We ran vdW-DF2 on H2O on Mo(110) with one threefold-hollow O per two surface Mo atoms in a (2×1) arrangement (coverage 0.89 per nm², intact) (remark: not checked against measurements) and found that its adsorption energy (negative if bound) is -0.55 eV.

When N on O's site in amorphous In2O3 (at an O site originally bonded to In at 2.15 Å, In at 2.17 Å, In at 2.20 Å, In at 2.33 Å) is calculated with HSE06 (relaxed in HSE06) (remark: a learned potential made the glass; not checked against measurements, and a related check on crystals missed; one site in one model), the transition level below conduction band (+1/0) is 0.64 eV, the transition level below conduction band (0/-1) is 0.55 eV, the transition level above valence band (+1/-1) is 1.45 eV, the transition level above valence band (+1/0) is 1.40 eV and the transition level above valence band (0/-1) is 1.49 eV.

When the dissociation of gaseous Fe(CO)4(OH2) into Fe(CO)4 and H2O is calculated with r2SCAN-D4//ωB97X-D3(BJ) (remark: not checked against measurements; the double hybrid and the other functionals disagree; a ground state's spin is unsure), the bond dissociation energy at 0 K is 0.50 eV.

When a C atom (bonded to H and 2 C, and to Si of the surface) of intact adsorbed thiophene on clean (010)-oriented NiSi surface (Pnma convention, b shorter than a and c) (coverage 0.89 per nm²) is calculated with PBEsol ΔSCF on r2SCAN+rVV10 geometries (remark: not checked against measurements; the thin slab distorts; the surface is metastable, as it has a lower form), the core-level C 1s binding-energy shift (relative to C bonded to H and 2 C in gaseous thiophene, after adding the adsorbate-free surface's work function) is -1.22 eV.

We ran r2SCAN on the complex formed by a vacant O site and Zn substituting for Al (Va(O)–Zn(Al)) in α-alumina (charge +1, atom: O with 3 Al at 1.80 to 1.97 Å and 1 Zn at 2.10 Å, 2.1 Å from the defect) and found that its Bader charge of O (ground state) is -1.61 e and its change in the Bader charge of O (from the perfect crystal) is 0.07 e.

We ran r2SCAN on an In atom (neighbours O at 2.09, 2.09, 2.10 and 2.19 Å; nearest metal In at 2.98 Å; 2.17 Å from the defect) at an O vacancy (charge +1; the missing O was bonded to 3 In and 1 Ga; nearest metals In at 2.0 Å, In at 2.2 Å, In at 2.3 Å, Ga at 2.9 Å and Zn at 3.2 Å) in a-In–Ga–Zn–O with cation ratio In:Ga:Zn = 3:1:2 (remark: a learned potential made the glass; this form is never the stable one in HSE06) and found that its net s spin on the atom (in its PAW sphere) is 0.032 electrons, its net p spin on the atom (in its PAW sphere) is 0.040 electrons and its net d spin on the atom (in its PAW sphere) is 0.015 electrons.

When an isolated pair of neutral Xe atoms (lowest electronic state found, head-on collision, by centre-of-mass energy) is calculated with scalar-relativistic LDA (remark: the same calculation in r2SCAN missed its lab check on noble gases' repulsion below 80 eV), the distance of closest approach (at 1000 eV) is 0.753 Å and the distance of closest approach (at 3000 eV) is 0.538 Å.

We ran PBEsol ΔSCF on r2SCAN+rVV10 geometries on an O atom (in C2H8AlHfO3; bonded to H and Hf; accepting an H bond from O) of the adsorbed product of the step Hf-O-H* + AlMe3 → Hf-O-AlMe2* + CH4 (earlier: HfCl4 binds at O-H and loses Cl as HCl, then H2O replaces the grafted group's Cl with OH, releasing HCl (three times)) on (101) face of alpha-cristobalite SiO2 carrying 4.9 hydroxyls per square nanometre as single silanols (coverage 0.61 per nm²) (remark: not checked against measurements; the product may have lower forms) and found that its core-level O 1s binding-energy shift (relative to O bonded to 2 H in gaseous H2O) is -1.95 eV.

When Gd substituting for Zr (Gd(Zr)) in zircon (ZrSiO4) is calculated with HSE06 (remark: a lower state may be missing; a further charge may be stable; not checked against measurements), the highest stable charge is 1 e and the lowest stable charge is -1 e.

When ZrO2 in the polar orthorhombic Pca2_1 structure doped with Si at 6.25% of cation sites and containing uncompensated O vacancies at 3.12% of O sites (stress-free, one quasi-random Zr30Si2O62 cell, uniform polarization reversal through the tetragonal structure) is calculated with r2SCAN+rVV10 (remark: not checked against measurements; the reversed state isn't stable), the barrier to reach the tetragonal phase is 13.4 meV per formula unit.

When an isolated pair of neutral V and Br atoms (lowest electronic state found, head-on collision, by centre-of-mass energy) is calculated with scalar-relativistic MP2 (remark: not checked against measurements; less sure, as one determinant describes the pair poorly), the distance of closest approach (at 1 eV) is 1.752 Å, the distance of closest approach (at 3 eV) is 1.677 Å and the distance of closest approach (at 10 eV) is 1.515 Å.

When the C_i–P_Cu defect pair in cubic Cu (copper) (Fm-3m) (108-site supercell, 1.75 Å apart, sharing no host neighbours, C beside 4 Cu) is calculated with PBEsol on rescaled r2SCAN geometries (remark: not checked against measurements), the binding energy (positive if they attract) is 0.271 eV.

When CCHNCC on Ni(111) is calculated with r2SCAN+rVV10//rev-vdW-DF2 (remark: the same calculation in rev-vdW-DF2 missed its lab check), the formation energy (against CH4(g), NH3(g) and H2(g)) is 7.26 eV.

When hexagonal Ni4YB (P6/mmm) (r2SCAN structure) is calculated with PBEsol + Boltzmann transport with a constant mean free path (remark: not checked against measurements), the transverse orbital magnetoresistance Δρ/ρ (averaged over three axes, with field times mean free path at 100 T nm) is 3.0 %, the transverse orbital magnetoresistance Δρ/ρ (averaged over three axes, with field times mean free path at 1000 T nm) is 58 %, the longitudinal orbital magnetoresistance Δρ/ρ (averaged over three axes, with field times mean free path at 100 T nm) is 1.6 % and the longitudinal orbital magnetoresistance Δρ/ρ (averaged over three axes, with field times mean free path at 1000 T nm) is 28 %.

When SiMe3Cl adsorbed on Si0.5Ge0.5(100)-(2×1), with one Cl on each dimer atom (coverage 0.82 per nm², intact) is calculated with r2SCAN+rVV10 (remark: one random arrangement of the alloy), the deformation energy of the surface is 0.00 eV, the deformation energy of the adsorbate is 0.00 eV, the interaction energy of the deformed adsorbate and surface is -0.31 eV and the nonlocal dispersion term of the adsorption energy is -0.22 eV.

When the reaction Ge-H* + InMe3 → Ge-InMe2* + CH4 (ligand exchange on a hydrogen-ended surface) on Ge(100) (2×1) surface with two H per dimer, one on each dimer atom (1.28 nm² cell) is calculated with transition-state theory on ωB97M-V//r2SCAN+rVV10 with a CCSD(T) cluster correction (remark: not checked against measurements), the log10 of the rate of crossing the barrier in s⁻¹ (from the gas at 1 Torr, per free site, 100 °C) is -7.1, the log10 of the rate of crossing the barrier in s⁻¹ (from the gas at 1 Torr, per free site, 200 °C) is -5.6, the log10 of the rate of crossing the barrier in s⁻¹ (from the gas at 1 Torr, per free site, 300 °C) is -4.6, the log10 of the rate of crossing the barrier in s⁻¹ (from the gas at 1 Torr, per free site, 400 °C) is -3.8, the log10 of the rate constant of crossing the barrier in s⁻¹ (from the adsorbed state, 100 °C) is -2.3 and the log10 of the rate constant of crossing the barrier in s⁻¹ (from the adsorbed state, 200 °C) is 0.8.

We ran a collision-limit estimate on ωB97M(2)//PBE0-D3(BJ) on the gas-phase reaction VCl → V + Cl (remark: not checked against measurements; a ground state's spin is unsure) and found that its log10 of an upper bound on the high-pressure rate constant in s⁻¹ (200 °C) is -30.9, its log10 of an upper bound on the high-pressure rate constant in s⁻¹ (300 °C) is -22.9 and its log10 of an upper bound on the high-pressure rate constant in s⁻¹ (400 °C) is -17.3.

When the dissociation of gaseous GaBr3(C2H4)⁺ into GaBr2(C2H4) and Br⁺ is calculated with ωB97M-V//ωB97X-D3(BJ) (remark: not checked against measurements), the dissociation energy at 0 K is 5.56 eV.

When Ta on Al's site in Al3Ta (I4/mmm) (the 4d Al site, D022 structure) is calculated with r2SCAN + dilute-defect thermodynamics (remark: not checked against measurements), the effective formation energy at low temperature (stoichiometric crystal) is 1.84 eV.

We ran r2SCAN on a Ga atom (neighbours O at 1.86, 1.93, 1.94 and 2.10 Å; H at 1.74 Å; nearest metal Zn at 3.14 Å; 1.74 Å from the defect) at interstitial H (charge -1; as H on metal; nearest metals Ga at 1.7 Å, Zn at 1.8 Å, Zn at 2.1 Å, Zn at 3.3 Å and Ga at 3.7 Å) in amorphous InGaZnO4 of low density (5.53 g/cm³) (remark: not checked against measurements; a learned potential made the glass; usually not the lowest form at this charge; includes a lasting rearrangement of the glass; without the cell's charged background, about 0.2 eV higher per unit of positive charge; with the core hole its sign may differ) and found that its initial-state Ga 1s binding-energy shift (relative to its element's mean in the defect-free film) is 0.10 eV and its initial-state Ga 1s binding-energy shift (relative to the same atom without the defect) is -0.21 eV.

We ran r2SCAN+rVV10 on Al5/Ru(0001) (lowest form found, unreacted with the surface) (remark: this method missed its lab check; a larger cell may hold a lower, longer shape; the program warned about an electronic state) and found that its energy to detach one atom as an isolated adatom is 0.38 eV.

When the reaction Ti(CH3CH(CH3)O)(CH3C(CH3)O)* → Ti(CH3CH(CH3)O)* + CH3C(CH3)O* on Si/Ti-terminated C54-TiSi2(131) (axes a < b < c) is calculated with r2SCAN+rVV10//rev-vdW-DF2 (remark: this method puts whole depositions too far uphill), the reaction energy (each species adsorbed separately) is 1.15 eV.

When the Xe–Os pair (neutral atoms, isolated) (lowest electronic state found, spin-unrestricted) is calculated with scalar-relativistic r2SCAN, the expectation value of S² (0.9 Å apart) is 0.00, the expectation value of S² (1 Å apart) is 0.00, the expectation value of S² (1.1 Å apart) is 0.00, the expectation value of S² (1.2 Å apart) is 2.01, the expectation value of S² (1.3 Å apart) is 2.01 and the expectation value of S² (1.4 Å apart) is 2.01.

We ran ωB97M-V//r2SCAN+rVV10 on the reaction O-H* + HfCl4 → O-HfCl3* + HCl at a full inhibitor layer of (dimethylamino)trimethylsilane (bound by SiMe3(NMe2) + H* → SiC3H9* + C2H7N; 2.7 per nm²), less one molecule per cell, on amorphous MoO3 surface bearing 4.1 OH groups per square nanometer, a model of the native oxide on Mo metal (1.46 nm² cell) (remark: not checked against measurements; a surface atom is drawn up, over an unknown barrier; an unconfirmed saddle; one patch of a glass that a learned potential made) and found that its transition-state energy (relative to the separated reactants) is -0.48 eV, its activation barrier (from the adsorbed state) is 0.76 eV and its shift of the transition-state energy by the inhibitor (inhibited less uninhibited surface, each at its best site) is -0.04 eV.

When Zn and Zr co-doped wurtzite AlN (16.7% and 16.7% of cation sites, respectively) (stress-free, one quasi-random Al32Zn8Zr8N48 cell, uniform polarization reversal through the layered hexagonal structure) is calculated with r2SCAN (remark: the same calculation in r2SCAN+rVV10 missed its lab check; real films switch at far lower fields), the intrinsic coercive field from the path's steepest slope (forward) is 21.9 MV/cm and the intrinsic coercive field from the path's steepest slope (backward) is 21.5 MV/cm.

We ran LDA on TiO2 in its rutile form ((100) film strained 25% of the way to the lattice of SnO2, space group Pnn2, the ideal rutile cell's axes, single domain at 0 K and fixed strain) (remark: the same calculation in r2SCAN+rVV10 missed its lab check; functionals disagree on how polar it is; the cell is polar, so this may be a frozen ferroelectric's response; undoped rutile TiO2 comes out much too soft) and found that its permittivity between fields of ±1 MV/cm (normal to the film) is 230, its polarization induced by 1 MV/cm (normal to the film) is 20.28 μC/cm² and its energy density stored at 1 MV/cm (normal to the film) is 9.43 J/cm³.

When the initial uptake of tetrakis(dimethylamido)hafnium after the inhibitor pyridine (100 Pa; a layer with a one-molecule gap in each cell wherever it stays) on bare TiN(100) versus amorphous HfO2 with 6.7 OH per nm² (precursor at 10 Pa) is calculated with transition-state theory on rev-vdW-DF2//r2SCAN+rVV10 (no better than guessing on published processes) (remark: this method missed its lab check on sticking probabilities; first steps on ideal surfaces, not a film's selectivity; one patch of a glass that a learned potential made; this approach missed its lab check on selectivity; uptake on TiN(100) is rough), the log10 of the uptake rate on TiN(100) over that on HfO2 (150 °C) is -33.8, the log10 of the uptake rate on TiN(100) over that on HfO2 (250 °C) is -29.6 and the log10 of the uptake rate on TiN(100) over that on HfO2 (350 °C) is -26.5.

When the reaction SiH2Cl(a) → SiH2(a) + Cl(a) on IrSi(011), Si termination, b < a < c axis convention is calculated with r2SCAN+rVV10//rev-vdW-DF2 (remark: the same calculation in rev-vdW-DF2 missed its lab check), the activation barrier from the adsorbed reactant is 0.12 eV.

When Al(CH3)2Cl(a) → Al(CH3)Cl(a) + CH3(a), Al3Sc(111), Al/Sc termination is calculated with harmonic transition-state theory on rev-vdW-DF2 (remark: this method missed its lab check on barriers), the log10 of the forward rate constant in s⁻¹ (200 °C) is 7.6, the log10 of the forward rate constant in s⁻¹ (300 °C) is 8.4, the log10 of the forward rate constant in s⁻¹ (400 °C) is 9.0, the log10 of the backward rate constant in s⁻¹ (300 °C, per site at unit coverages) is 7.4 and the log10 of the reaction probability per collision from the gas (300 °C) is 0.0.

We ran r2SCAN-D4//ωB97X-D3(BJ) on the gas-phase dissociation GaCl2(OtBu) → GaCl2 + OtBu (remark: not checked against measurements) and found that its bond dissociation energy at 0 K is 3.53 eV.

When the complex formed by interstitial N and F substituting for O (N(i)–F(O)) in baddeleyite-type hafnium oxide (in its lowest form at each charge) is calculated with r2SCAN (remark: the pair may not be bound; not checked against measurements), the lowest principal value of the elastic dipole (positive if it expands the crystal) (charge +2, Fermi level at the valence band top) is -2.6 eV, the middle principal value of the elastic dipole (positive if it expands the crystal) (charge +2, Fermi level at the valence band top) is 8.4 eV and the highest principal value of the elastic dipole (positive if it expands the crystal) (charge +2, Fermi level at the valence band top) is 13.2 eV.

When S on N's site in wurtzite GaN (P63mc) (in its lowest form at each charge) is calculated with HSE06 (remark: not checked against measurements), the relaxation volume (charge +1, Fermi level at the valence band top) is 12.8 Å³, the relaxation volume (charge +1, Fermi level at the conduction band bottom) is 18.9 Å³, the slope of the formation energy with tensile biaxial strain in the (001) plane (charge +1, Fermi level at the valence band top) is -261 meV/% and the slope of the formation energy with tensile strain under uniaxial stress along [100] (charge +1, Fermi level at the valence band top) is -89 meV/%.